DFT results

According to PBEsol, monoclinic CdCuW₂O₈ (space group P2) has an average volume per atom of 12 Å³/atom.
According to PBE, Ir3Co5 (space group Cmm2) has an electronic DOS in a window of about ±0.2 eV centered on the Fermi energy of 1.382 states/eV per atom, a near-E_F spin polarization of -12.12 % and a max. atomic spin moment m_s of 1.484 μ_B.